Computed values

* Ag5Sn in R32: HSE06 hybrid DFT computed band gap 0.0 eV
* RhCoAl2 in Fm-3m, (110) slab, film thickness 16.4 Å: HSE06 hybrid DFT computed band gap 0.0 eV
* Cd4SeTe3 in Amm2: PBE0@PBE computed band gap 1.8 eV
* SrPd4Si4 in I4/m: HSE06 hybrid DFT computed band gap 0.0 eV
* Y3Au5 in P-62m, (10-10) surface, 12.6 Å film: HSE06 hybrid DFT computed band gap 0.0 eV
* PdAu2Sn6, (100) surface slab, ca. 10 Å thick, in the ordered crystal's own setting, outermost Sn sites occupied by In: HSE06 hybrid DFT computed band gap 0.0 eV
* HfTi4N4 in I4/m: rev-vdW-DF2 computed band gap 0.0 eV
* SrIrCoB2 in I-4m2: BEEF-vdW computed band gap 0.0 eV
* BaTl2MoWO8 in R3m: DD-RSH-CAM computed band gap 6.0 eV
* Ba2MgAu6Si in R-3m, (11-20) slab, film thickness 10.1 Å: r2SCAN meta-GGA computed band gap 0.0 eV
* TeAsI in P21/m, sheet, 1 layer: evGW0@r²SCAN computed band gap 2.2 eV
* CsIBr in Cm: WC computed band gap 1.9 eV
* Nb4AlSiC2 in P-6m2, (11-20) slab, film thickness 7.8 Å: r2SCAN meta-GGA computed band gap 0.0 eV
* rhombohedral EuOF, (0001) slab, film thickness 12.8 Å: r2SCAN meta-GGA computed band gap 0.3 eV
* Cu2CdGeSe2Te2 in P1: HSE06 hybrid DFT computed band gap 0.8 eV
* Er2Zr2O7 in C2/m: DD-RSH-CAM computed band gap 7.0 eV